r2SCAN predicts that KNaGeF6 (Pnma) has a NN Ge–F separation of 1.79 angstrom, a NN Na–F separation of 2.30 angstrom and a NN K–F separation of 2.63 angstrom. r2SCAN gives V4MnAl (C2/m) a V–V nearest-neighbor distance of 2.50 angstrom, a NN V–Mn separation of 2.52 angstrom and a NN Mn–Al separation of 2.61 angstrom. r2SCAN gives SrHfRh (P4/nmm) a NN Hf–Rh separation of 2.65 angstrom and a NN Sr–Rh separation of 3.49 angstrom. r2SCAN+U predicts that BaCoFeCmO₆ (Cm) has a NN Co–O separation of 1.91 angstrom, a NN Fe–O separation of 1.91 angstrom, a shortest Cm–O bond length of 2.54 angstrom and a NN Ba–O separation of 2.75 angstrom. r2SCAN gives ScCoAl₄ (Cmcm) a NN Co–Al separation of 2.28 angstrom, an Al–Al nearest-neighbor distance of 2.56 angstrom and a NN Sc–Al separation of 2.93 angstrom. r2SCAN gives Gd2InGe2 (P4/mbm) a Ge–Ge nearest-neighbor distance of 2.51 angstrom, a NN In–Ge separation of 2.95 angstrom and a NN Gd–Ge separation of 2.99 angstrom. r2SCAN predicts that Ni7GaAs2 (I4/mmm) has a NN Ni–As separation of 2.33 angstrom, a NN Ni–Ga separation of 2.50 angstrom and a Ni–Ni nearest-neighbor distance of 2.50 angstrom. r2SCAN+rVV10 gives C₂₂H₁₈CuN₂O₁₈Yb₂ (P-1) a NN Yb–O separation of 2.22 angstrom.